Simulation summary

WCs2O2F4 (space group C2/m, #12), N substituting for O, 1 out of 8
functional: DFT-HSE06
calculated width of the largest electronic gap close to EF: 2.440 eV
calculated energy gap between occupied and unoccupied states: 2.440 eV
M_tot per cell: 1 Bohr magnetons
largest local magnetic moment (spin contribution): 0.674 Bohr magnetons

Zn2TlCsSb2 (space group P-3m1, #164), neutral Zn antisite on the Sb site, supercell size: 24 atoms, reference: pure elements
functional: DFT-PBEsol
defect formation enthalpy ΔHf: 1.66 eV

Ag2MgSiSe4 (space group I-42m, #121), Ge substituting for Si, 1 out of 4
functional: mBEEF
calculated width of the largest electronic gap close to EF: 1.126 eV
calculated energy gap between occupied and unoccupied states: 1.126 eV

RuNb2Ta2 (space group I4/mmm, #139)
functional: MVS
density of electronic states g(E) within roughly 0.2 eV on either side of the Fermi level: 0.560 states/eV per atom